Within SevenNet-l3i5 (machine-learned potential), ScPt [Cmcm] is found to have a lowest optical phonon at the zone centre (negative if imaginary) of 63.80 cm⁻¹.